Simulation summary

Compound; Space group; Case; Theory; Remark; Result
RhLiSe2; No. 166; -; LDA; -; reciprocal of the direction-averaged inverse hole effective mass 1.686 m₀
Ga2SeS4; No. 12; -; rVV10; -; "reciprocal of the direction-averaged inverse hole effective mass 0.745 m₀; G_VRH 14.41 GPa; Young's modulus (Voigt–Reuss–Hill average) 35.94 GPa; highest Gamma-point phonon wavenumber of the calculated cell 385.0 cm-1; ν_VRH 0.247"
Cs2AuBr; Fm-3m; -; PBEsol+SOC; doubtful; reciprocal of the direction-averaged inverse hole effective mass 1.349 m₀
TlAgGeCl6; No. 149; -; AM05; -; reciprocal of the direction-averaged inverse hole effective mass 1.792 m₀
W2CaBaO8; No. 82; -; LDA; doubtful; reciprocal of the direction-averaged inverse hole effective mass 2.424 m₀
Zn3CdS3Se; No. 25; -; GGA-PBEsol; -; "reciprocal of the direction-averaged inverse hole effective mass 0.325 m₀; G_VRH 27.16 GPa; Young's modulus (Voigt–Reuss–Hill average) 72.20 GPa; ν_VRH 0.329; vL (polycrystal) 4.757 km s⁻¹"
Mg2Cd2SSe3; No. 38; -; r²SCAN; -; reciprocal of the direction-averaged inverse hole effective mass 0.451 m₀
Be4MgS2Se3; No. 44; -; rVV10; doubtful; reciprocal of the direction-averaged inverse hole effective mass 0.764 m₀
Li2SiN2; I4/mmm; on the lattice of Li2CN2; LDA; -; reciprocal of the direction-averaged inverse hole effective mass 1.354 m₀
Cd4HgSTe4; No. 160; -; r²SCAN; -; reciprocal of the direction-averaged inverse hole effective mass 0.122 m₀
CdPbSe2; C2/m; -; rev-vdW-DF2; -; "reciprocal of the direction-averaged inverse hole effective mass 0.327 m₀; highest Gamma-point phonon wavenumber of the calculated cell 151.9 cm-1"
GaAl3InPAs4; No. 8; -; GGA-PBEsol; -; "reciprocal of the direction-averaged inverse hole effective mass 0.200 m₀; highest Gamma-point phonon wavenumber of the calculated cell 411.2 cm-1; enthalpy of mixing ΔH_mix from the Cm end members InAl4PAs4 and InGa4PAs4 -0.397 meV/atom"
AlInSc6N8; No. 160; -; r²SCAN; -; reciprocal of the direction-averaged inverse hole effective mass 0.668 m₀
Al2InP2As; No. 8; -; r²SCAN; -; reciprocal of the direction-averaged inverse hole effective mass 0.305 m₀
Mg2SrS3; P-3m1; -; LDA; -; "reciprocal of the direction-averaged inverse hole effective mass 0.451 m₀; G_VRH 43.61 GPa; Young's modulus (Voigt–Reuss–Hill average) 109.1 GPa; elastic stiffness constant C11 124.1 GPa; elastic stiffness constant C12 45.62 GPa"
Zn3Se2Te; No. 156; -; GGA-PBEsol; -; "reciprocal of the direction-averaged inverse hole effective mass 0.201 m₀; G_VRH 26.66 GPa; Young's modulus (Voigt–Reuss–Hill average) 69.51 GPa; elastic stiffness constant C11 100.5 GPa; elastic stiffness constant C12 40.58 GPa"